Within WC, ordered Mg₀.₅Hg₀.₅Te [P3m1, trigonal] (remark: without LO-TO splitting) is found to have a maximum zone-center phonon frequency (no LO-TO splitting) of 271 cm-1.